Simulation summary

Compound, Case, Functional, Remark, Areal density of Ti(film)–Sr(electrode) contacts [per nm²], "Minimum d(Ti–Sr) across the interface (film Ti, electrode Sr) [angstrom]", Mean interfacial bond length between film Ti and electrode Sr [angstrom], Areal density of Pb(film)–Sr(electrode) contacts [per nm²], "Minimum d(Pb–Sr) across the interface (film Pb, electrode Sr) [angstrom]", Mean interfacial bond length between film Pb and electrode Sr [angstrom]
"SrVO3(001)/PbTiO3(001)/SrRuO3(001) stack, listed top to bottom, with both electrodes SrO-terminated and tetragonal P4mm PbTiO3, short-circuited", "17 cation planes thick, ending in TiO2, cubic perovskite SrRuO3 and cubic perovskite SrVO3 strained to fit the film, abrupt single-domain model, polarized away from the top interface, reached by spontaneous reversal from the opposite polarity, at the interface that the polarization points toward", r²SCAN+rVV10, not checked against measurements; the film reconstructed here, 26.6, 3.43, 3.43, 6.6, 4.00, 4.00